Simulation summary

compound, case, functional, remark, ¹¹⁵In NMR quadrupolar coupling parameter C_Q [MHz]
low-density a-InGaZnO4 (ρ = 5.24 g/cm³), "In atom (bonded to 5 O at 2.11 to 2.29 Å), quenched structure 1, no defects", LAK on r2SCAN geometries, "such values missed their lab check, which had only other elements; a learned potential made the glass", 353